Calculated properties

According to PET-OMat-S (machine-learned potential), Ti4Mn3Fe (P4/mmm) has a K0 of 161 GPa. According to vdW-DF3-opt1, Se2Cl (C2/m) has a K0 of 26 GPa. According to PET-OMat-S (machine-learned potential), CsKGe2H6 (Pm) has a K0 of 10 GPa. At the DFT (r2SCAN) level, GdPt3Ge (P4mm) shows a K0 of 132 GPa. At the SevenNet-0 (machine-learned potential) level, GaAl4B3Sb8 (Cm) shows a K0 of 57 GPa. According to hybrid DFT (HSE06), Al2S3 (I41md) (on the lattice of Al2Se3) has a K0 of 22 GPa. According to SevenNet-l3i5 (machine-learned potential), Ir7Co (Fm-3m) has a K0 of 328 GPa. At the PET-OMat-S (machine-learned potential) level, ZrIrAs (P4/nmm) shows a K0 of 132 GPa. According to DFT (r2SCAN), PtSbSe (Pmn21) has a K0 of 108 GPa. At the PET-OMat-S (machine-learned potential) level, Sc2InTe (P63/mmc) (on the lattice of Sc2InSe) shows a K0 of 87 GPa. At the DFT (r2SCAN) level, IrCuO4 (I41md) shows a K0 of 217 GPa. According to PET-OMat-S (machine-learned potential), Hf2Ir3CuSi4 (P-4m2) has a K0 of 188 GPa. At the SevenNet-l3i5 (machine-learned potential) level, SrCaAgN (Cmcm) shows a K0 of 40 GPa. According to DFT (r2SCAN), K2LiAs (Cmcm) has a K0 of 18 GPa. According to DFT (PBEsol), Cd2SeO (P-4m2) has a K0 of 70 GPa. According to DFT (PBEsol), Ti5Sn (Cmmm) has a K0 of 119 GPa.